URuB4 in Cmmm, (010) surface, 14.0 Å film / r2SCAN+SOC (remark: doubtful: it includes the strain energy of another functional's geometry) / surface energy 2.90 J m-2
Sr2Mg6Zn3 in P-62m, (10-10) slab, 14.7 Å film / HSE12s (remark: doubtful: it includes the strain energy of another functional's geometry) / surface energy 0.64 J m-2
MgAg2GeSe4 in I-4, (100) surface, 14.8 Å film / DFT-PBEsol / surface energy 0.47 J m-2
BaSr2Sc2O6 in I4/mmm, (101) surface, 8.0 Å film / rigid-ion Morse (force field) / surface energy 0.70 J m-2